Simulation summary

[r²SCAN] SrMnPoO6 (P312): effective mass of electrons = 1.10 m_e
[r²SCAN] Cs3Re4O4(PO4)3 (P-43m): effective mass of electrons = 10.00 m_e
[r2SCAN+rVV10] rubidium triiodide (RbI3) (Pnma): effective mass of electrons = 1.80 m_e
[r2SCAN+U] MnBiSr3O6 (P21/c): effective mass of electrons = 0.59 m_e
[r²SCAN] HfPbRa2O6 (Fm-3m): effective mass of electrons = 0.36 m_e
[r²SCAN] CaIn2F8 (C2/m): effective mass of electrons = 0.61 m_e
[r2SCAN+U] ZnMn2(PO4)2·H2O (P21/c): effective mass of electrons = 0.49 m_e
[r²SCAN] Hg3SrNa4F12 (Im-3): effective mass of electrons = 0.71 m_e
[r²SCAN] Zn2Ge2As3P (C2): effective mass of electrons = 0.09 m_e
[r²SCAN] NdOsH5 (Cmcm): effective mass of electrons = 0.74 m_e
[r2SCAN+rVV10] HoLa2K3Te6 (C2/m): effective mass of electrons = 0.57 m_e
[r2SCAN+rVV10] MnNa2GeSe4 (I-4): effective mass of electrons = 1.50 m_e